InGaZnO4 (amorphous), O atom (neighbours Ga at 1.90 Å (which has 4 O), Ga at 2.06 Å (5 O), In at 2.32 Å (5 O), In at 2.32 Å (5 O); 2.76 Å from the defect) at an O vacancy holding one H (charge +1; as H on metal; the missing O was bonded to 3 In and 1 Zn; nearest metals Zn at 1.8 Å, In at 2.1 Å, In at 2.4 Å, In at 2.5 Å and Ga at 3.6 Å) by HSE06 ΔSCF on r2SCAN geometries (remark: not checked against measurements; a learned potential made the glass; without the cell's charged background, about 0.2 eV higher per unit of positive charge) => O 1s BE shift vs. mean O BE of the defect-free film 0.44 eV